formula  symmetry  case  functional  remark  result  experimental value
BaAg2MnO6  No. 1  -  DFT (r2SCAN)  the magnetic order is undecided  highest magnetic moment on any atom 1.12 μ_B; saturation magnetisation μ_0M_s 0.08 T; absolute value of the spin polarization at EF 99 %; E(lowest non-FM order) − E(FM) 0.0 meV per magnetic atom  -
Fe2NbSn  No. 225  -  DFT (PBEsol)  -  volume 14.1 Å3/atom  -
NbC6  No. 166  double counting: fixed, bands: pbesol, kelvin: 300  PBEsol+DMFT at 300 K with a fixed double counting  -  magnetic-ion contribution to the states at the poorer edge of the DMFT gap (0 if there is no gap or a wide band sets it) 0.00 %  -
TlBaF5  No. 57  -  r2SCAN+rVV10  -  volume 15.7 Å3/atom  -
Ca6Mg3Al  No. 11  (100) slab  DFT (r2SCAN)  -  surface energy σ 0.66 J m⁻²  -
Al2ZrS5  No. 15  -  r2SCAN+rVV10  -  magnetic moment per atom 0.00 μB per atom  -
TiO2  No. 15  -  DFT (r2SCAN)  -  G 9 GPa; Young's modulus 25 GPa  TiO2 (phase not stated): shear modulus 112 GPa; TiO2 (tetragonal): Young's modulus 280 GPa
FeVSiO5  No. 15  -  r2SCAN+U  -  E_form -2.48 eV atom⁻¹  -
alpha-CsHF2  No. 140  -  DFT (r2SCAN)  -  computed electronic band gap 7.33 eV  -
Cs2SrAu2Bi2  I41/amd  (101) surface  r2SCAN+rVV10  -  surface energy σ 0.35 J m⁻²  -
PdScTe3  No. 99  -  r2SCAN+rVV10  -  magnetic moment per atom 0.00 μB per atom  -
Mg2FeO2(BO3)  Pbam  -  r2SCAN+U  -  magnetic moment per atom 0.00 μB per atom  -
MgW2MoN6  No. 160  -  AFQMC on the volume (with the RPA's size correction and r2SCAN's curve)  -  V0 (AFQMC) 9.54 Å3/atom; bulk modulus from auxiliary-field quantum Monte Carlo 323 GPa  -
VAsO5  No. 1  (100) slab  DFT (r2SCAN)  may be polar  surface energy σ 0.41 J m⁻²  -
Y4InN5  No. 10  -  DFT (r2SCAN)  -  magnetic moment per atom 0.00 μB per atom  -
Zr4V3CrAs4  No. 47  double counting: fixed, bands: pbesol, kelvin: 600  PBEsol+DMFT at 600 K with a fixed double counting  -  magnetic-ion contribution to the states at the poorer edge of the DMFT gap (0 if there is no gap or a wide band sets it) 0.00 %  -
Mn5FeIr2  P4/mmm  -  DFT (r2SCAN)  -  crystal density 10.93 g/cm3; formation energy with respect to competing phases 21 meV atom⁻¹; cohesive energy 4.70 eV atom⁻¹; DOS at the Fermi level 0.37 per eV per atom  -
Rh4TcO8  R-3m  double counting: following, bands: r2scan, kelvin: 600  r2SCAN+DMFT at 600 K, paramagnetic  -  charge gap of the paramagnetic DMFT solution 1.2 eV; DMFT persistent local moment 2.66 μ_B; DMFT local moment μ_loc (instantaneous) 2.87 μ_B  -
CaAl4As4S  Pmn21  -  DFT (r2SCAN)  -  magnetic moment per atom 0.00 μB per atom  -
Ru2WO6  P21/c  -  DFT (r2SCAN)  -  crystal density 8.52 g/cm3; formation energy with respect to competing phases 44 meV atom⁻¹; cohesive energy 5.76 eV atom⁻¹  -
MoMn3As3  No. 12  -  r2SCAN+rVV10  -  magnetic moment per atom 1.06 μB per atom  -
AuInMoS4  Pc  -  r2SCAN+rVV10  -  crystal density 5.86 g/cm3; formation energy with respect to competing phases 124 meV atom⁻¹; cohesive energy 4.13 eV atom⁻¹  -
cubic NiP2  -  -  DFT (r2SCAN)  -  K0 157 GPa  -
SrCr3Si  Pmma  -  DFT (r2SCAN)  -  highest magnetic moment on any atom 2.90 μ_B; saturation magnetisation μ_0M_s 0.00 T; absolute value of the spin polarization at EF 0.00 %  -